First-principles data

At the PET-OMat-S (machine-learned potential) level, Mn₃MoTi₂ (P4/mmm) (remark: without LO-TO splitting) shows a highest zone-center phonon of 312 cm⁻¹.
At the GGA-PBEsol level, SrPb2F6 (Immm) (remark: without LO-TO splitting) shows a highest zone-center phonon of 320 cm⁻¹.
At the SevenNet-0 (machine-learned potential) level, O₅RbSr₂Ta (Immm) (remark: without LO-TO splitting) shows a highest zone-center phonon of 672 cm⁻¹.
At the GGA-PBEsol level, Mg₃Rh₂Y₃Zn (P-62m) (remark: without LO-TO splitting) shows a highest zone-center phonon of 277 cm⁻¹.
At the GGA-PBEsol level, AsCaP₂ (P-1) (remark: without LO-TO splitting) shows a highest zone-center phonon of 433 cm⁻¹.
According to GGA-PBEsol, Ti4NiZn (P4/mmm) (remark: without LO-TO splitting) has a highest zone-center phonon of 307 cm⁻¹.
At the PET-OMat-S (machine-learned potential) level, Al₄CuNi₂ (R3m) (remark: without LO-TO splitting) shows a highest zone-center phonon of 371 cm⁻¹.
At the GGA-PBEsol level, Pd₃Sr₂ (Cmce) (remark: without LO-TO splitting) shows a highest zone-center phonon of 223 cm⁻¹.
At the GGA-PBEsol level, Al₂Ni₂Zn (P-3m1) (remark: without LO-TO splitting) shows a highest zone-center phonon of 372 cm⁻¹.
According to PET-MAD-S 1.6 (machine-learned potential), Ta3Mo8 (C2/m) (remark: without LO-TO splitting) has a highest zone-center phonon of 237 cm⁻¹.
At the PET-OMat-S (machine-learned potential) level, GaRh₃ (Pm-3m) (remark: without LO-TO splitting) shows a highest zone-center phonon of 218 cm⁻¹.
At the MACE-MPA-0 (machine-learned potential) level, Co₄Fe₅ (I4/mmm) (remark: without LO-TO splitting) shows a highest zone-center phonon of 262 cm⁻¹.
At the MACE-MPA-0 (machine-learned potential) level, B₄MnNbTa (Imm2) (remark: without LO-TO splitting) shows a highest zone-center phonon of 734 cm⁻¹.
At the MACE-MPA-0 (machine-learned potential) level, Mn2Fe2Co3 (Imm2) (remark: without LO-TO splitting) shows a highest zone-center phonon of 202 cm⁻¹.
According to GGA-PBEsol, AuCrTe₂ (R-3m) (remark: without LO-TO splitting) has a highest zone-center phonon of 254 cm⁻¹.
According to PET-OMat-S (machine-learned potential), La₂PPt₂Sb (P3m1) (remark: without LO-TO splitting) has a highest zone-center phonon of 203 cm⁻¹.
According to PET-MAD-S 1.6+D3(BJ) (machine-learned potential), AgAl₂CuS₄ (I-42m) (remark: without LO-TO splitting) has a highest zone-center phonon of 451 cm⁻¹.
At the SevenNet-l3i5 (machine-learned potential) level, CsVCl6 (F-43m) (remark: without LO-TO splitting) shows a highest zone-center phonon of 342 cm⁻¹.
According to GGA-PBEsol, CuPt₂Y (I4/mmm) (remark: without LO-TO splitting) has a highest zone-center phonon of 203 cm⁻¹.
According to GGA-PBEsol, CrMo₄W₄ (Fmmm) (remark: without LO-TO splitting) has a highest zone-center phonon of 261 cm⁻¹.
At the SevenNet-0 (machine-learned potential) level, Sr4ZnIn (P4/mmm) (remark: without LO-TO splitting) shows a highest zone-center phonon of 91 cm⁻¹.
At the GGA-PBEsol level, Hf₄N₄Sc (I4/m) (remark: without LO-TO splitting) shows a highest zone-center phonon of 563 cm⁻¹.
At the MACE-MPA-0+D3(BJ) (machine-learned potential) level, Al₄As₃InP₂ (Imm2) (remark: without LO-TO splitting) shows a highest zone-center phonon of 418 cm⁻¹.
At the GGA-PBEsol level, AlO₃Sn (P-31m) (remark: without LO-TO splitting) shows a highest zone-center phonon of 738 cm⁻¹.
According to PET-OMAD-S (machine-learned potential), AuBa₂Cu (Fm-3m) (remark: without LO-TO splitting) has a highest zone-center phonon of 88 cm⁻¹.
According to GGA-PBEsol, PtNi2Cu3 (R-3m) (remark: without LO-TO splitting) has a highest zone-center phonon of 278 cm⁻¹.
At the GGA-PBEsol level, Ru₃Ti₅ (P4/mmm) (remark: without LO-TO splitting) shows a highest zone-center phonon of 341 cm⁻¹.
At the MACE-MPA-0 (machine-learned potential) level, CuPSe (Pnma) (remark: without LO-TO splitting) shows a highest zone-center phonon of 373 cm⁻¹.
At the MACE-MPA-0 (machine-learned potential) level, Co₅Ga₄Mn (P4/mmm) (remark: without LO-TO splitting) shows a highest zone-center phonon of 264 cm⁻¹.
According to MACE-MPA-0 (machine-learned potential), BaCoNiP₂ (I-4m2) (remark: without LO-TO splitting) has a highest zone-center phonon of 321 cm⁻¹.
At the MACE-MPA-0+D3(BJ) (machine-learned potential) level, BaSrSi (F-43m) (remark: without LO-TO splitting) shows a highest zone-center phonon of 176 cm⁻¹.
According to GGA-PBEsol, CSi₃Sn (Imm2) (remark: without LO-TO splitting) has a highest zone-center phonon of 560 cm⁻¹.